Ta6RhPt5 (space group Immm), neutral Rh-on-Ta antisite (next to 6 Pt, 2 Rh and 4 Ta), 36-atom cell | SOGGA | mean density of states in a window of roughly ±0.4 eV centred on E_F 0.613 states/eV per atom
scandium selenide (ScSe5) (space group Cmcm), substitutional S impurity at the Se site (3-fold site), 1 in 30 | HSE06+D3(BJ) (remark: doubtful: the cells may differ in a second way, such as a distortion that only some of them made, so their differences needn't come from the stated change) | mean density of states in a window of roughly ±0.4 eV centred on E_F 0.298 states/eV per atom
AlB2-type BaGa2 | r2SCAN+D3(BJ) | mean density of states in a window of roughly ±0.4 eV centred on E_F 0.512 states/eV per atom
γ′-Ni3Al (space group Pm-3m), In substituting for Al, 25% In | v2-sregTM | mean density of states in a window of roughly ±0.4 eV centred on E_F 0.738 states/eV per atom | spin polarization around the Fermi energy -40.15 % | M_tot per cell 3.323 μ_B | largest atomic spin magnetic moment 0.302 μ_B
hafnium vanadium sulfide (HfVS4) (space group P-3m1) | r2SCAN+D3(BJ) | mean density of states in a window of roughly ±0.4 eV centred on E_F 0.376 states/eV per atom | spin polarization around the Fermi energy 87.62 % | largest atomic spin magnetic moment 1.263 μ_B
Pd3Cu3In2 (space group Pmmm), Pt substituting for Pd (site 2 of 3), 1 in 12 | HSE06 | mean density of states in a window of roughly ±0.4 eV centred on E_F 0.257 states/eV per atom
molybdenum cobalt nickel silicide (Mo2Co2Ni3Si8) (space group R3m), substitutional Ge impurity at the Si site (site 6 of 8), 1 in 24 | r2SCAN+SOC | mean density of states in a window of roughly ±0.4 eV centred on E_F 0.432 states/eV per atom
α-SnO (space group P4/nmm), Pb substituting for Sn, 1 in 16 | AM05 | mean density of states in a window of roughly ±0.4 eV centred on E_F 0.055 states/eV per atom
niobium molybdenum sulfide (Nb4MoS10) (space group R3m), neutral vacancy on the S sublattice (site 1 of 10), 45-atom cell | rVV10 | mean density of states in a window of roughly ±0.4 eV centred on E_F 0.571 states/eV per atom
rock-salt InSe (space group Fm-3m), V substituting for In, 12.5% V | PBEsol (remark: doubtful) | mean density of states in a window of roughly ±0.4 eV centred on E_F 0.390 states/eV per atom | M_tot per cell 1.858 μ_B
calcium platinum tin silicide (Ca2Pt4SnSi3) (space group P-4m2), neutral vacancy on the Si sublattice (4-fold site), 30-atom cell | BLYP | mean density of states in a window of roughly ±0.4 eV centred on E_F 0.451 states/eV per atom
CaZnIn (space group P31m), Ni substituting for Zn, 1 in 9 | HSE06 | mean density of states in a window of roughly ±0.4 eV centred on E_F 0.468 states/eV per atom
In7N6As (space group P1), S substituting for N (site 3 of 6), 1 in 12 | r2SCAN | mean density of states in a window of roughly ±0.4 eV centred on E_F 0.075 states/eV per atom
lanthanum indium germanide (La3InGe) (space group Fmmm) | OFR2 | mean density of states in a window of roughly ±0.4 eV centred on E_F 0.900 states/eV per atom
hafnium iridium antimonide (Hf6IrSb2) (space group P31m), neutral vacancy on the Hf sublattice (14-fold site), 27-atom cell | r2SCAN | mean density of states in a window of roughly ±0.4 eV centred on E_F 0.629 states/eV per atom
Hf4PtSe6Te4 (space group P3m1), substitutional P impurity at the Te site (site 4 of 4), 25% P | LDA | mean density of states in a window of roughly ±0.4 eV centred on E_F 0.307 states/eV per atom
Hf3ZrSe7Te (space group P3m1), substitutional Br impurity at the Se site (site 5 of 7), 1 in 21 | optB88-vdW | mean density of states in a window of roughly ±0.4 eV centred on E_F 0.269 states/eV per atom
Ta-Nb-Pd compound TaNbPd (space group P4/nmm), neutral Nb on the Ta site, 24-atom cell | rMS-RPBEl | mean density of states in a window of roughly ±0.4 eV centred on E_F 0.770 states/eV per atom
NiAg2Al5 (space group R3m) | HSE06 | mean density of states in a window of roughly ±0.4 eV centred on E_F 0.309 states/eV per atom
TaWMo2S8 (space group Pm), neutral Mo-on-S antisite (site 5 of 8), 24-atom cell | vdW-DF-cx | mean density of states in a window of roughly ±0.4 eV centred on E_F 0.303 states/eV per atom
Y-Rh-Ni-Ga compound Y2RhNi3Ga4 (space group C222), substitutional Fe impurity at the Ni site (4-fold site), 1 in 9 | LDA | mean density of states in a window of roughly ±0.4 eV centred on E_F 0.667 states/eV per atom | spin polarization around the Fermi energy -9.19 % | M_tot per cell 2.146 μ_B | largest atomic spin magnetic moment 2.233 μ_B
HfZrSe2Te2 (space group P3m1), neutral vacancy on the Zr sublattice (site 1 of 2), 48-atom cell | HSE06+D3(BJ) (remark: doubtful: the cell, or its vacuum, may be too small for this result) | mean density of states in a window of roughly ±0.4 eV centred on E_F 0.121 states/eV per atom
Cr3Si-type trimolybdenum silicide, substitutional Gd impurity at the Mo site, 1 in 24 | PBEsol | mean density of states in a window of roughly ±0.4 eV centred on E_F 0.491 states/eV per atom | spin polarization around the Fermi energy -1.86 % | M_tot per cell 6.826 μ_B | largest atomic spin magnetic moment 6.814 μ_B
Hf15B3CN11 (space group Cm) | PBEsol | mean density of states in a window of roughly ±0.4 eV centred on E_F 0.235 states/eV per atom